Computed values

Task: estimate the GGA-PBE result for tetragonal GaNaF4 (space group I-4m2).
Answer: enthalpy of formation -2.6 eV/atom